Computed values

crystal  system  theory  remark  quadrupole coupling C_Q of ²H [MHz]  field-gradient asymmetry η
low-density non-crystalline InGaZnO₄ (mass density 5.53 g/cm³)  H atom (neighbours Ga at 1.54 Å (which has 3 O); nearest O at 2.50 and 2.73 Å) at interstitial H (charge -1; as H on metal; nearest metals Ga at 1.5 Å, Ga at 2.5 Å, Ga at 2.6 Å, Zn at 3.2 Å and Ga at 3.4 Å)  LAK on r2SCAN geometries  such values missed their lab check, which had only other elements; a learned potential made the glass; usually not the lowest form at this charge; includes a lasting rearrangement of the glass  0.090  0.07